Simulation summary

Formula	Case	Functional	Remark	Result
a-HfO2	reaction Hf-O + HCl → Hf-Cl + H-O of one molecule with one Hf-O bond, single site chosen for a low-energy TS and product: bond length 1.92 Å, Hf under attack bound to 7 O, departing O bound to 2 Hf with a bond angle of 113°	r2SCAN+rVV10	this method missed its lab check on reaction energies; a learned potential made the glass; other bonds change too; the search is unsure in glasses with a metal; the molecule falls apart with no barrier; the attacked bond doesn't fully break	Gibbs free energy of reaction at 25 °C with each gas at 1 bar -0.07 eV; Gibbs free energy of reaction at 400 °C with each gas at 1 bar 0.52 eV; Gibbs free energy of reaction at 900 °C with each gas at 1 bar 1.29 eV
4H-SiC	N–N defect pair (N_C–N_i), 4H polytype, charge +1, spin 1/2, on the quasi-cubic site of C, about Cs symmetry, nucleus: C with 4 Si at 1.86 to 1.89 Å, 2.83 Å from the atom with the most spin, mean of 2 alike	r2SCAN on HSE06 geometries	-	atomic spin population (Voronoi partitioning) 0.025 electrons
Ge(111) with one Cl on each top Ge atom	etch step (*Ge)GeCl3 + HCl(g) → *GeH + GeCl4(g) (HCl breaking the last Ge-Ge back bond; once the site has reacted with 2 HCl), 1.25 nm² surface cell	HSE06-D3(BJ)//r2SCAN+rVV10	not checked against measurements; includes the strain of a crowded layer; other bonds change too	ΔE_rxn (separated reactants → separated products) -1.20 eV; ΔE from separated reactants to adsorbed products, prior to desorption -1.79 eV; product desorption energy 0.59 eV
OH-terminated amorphous Al2O3 (7.2 groups/nm²) bearing O-Ru(PhEt)(Et-chd·H)* formed from Ru(PhEt)(Et-chd) and O-H*	reaction Ru(PhEt)(Et-chd·H)* + H2 → RuH(PhEt)* + Et-chd·H2, 1.11 nm² supercell	ωB97M-V//r2SCAN+rVV10	not checked against measurements; one patch of a glass that a learned potential made; the slab has a lower form	ΔE, separated reactants → adsorbed products -1.28 eV; ΔE_rxn (separated reactants → separated products) -1.25 eV; desorption energy of the gaseous by-product 0.02 eV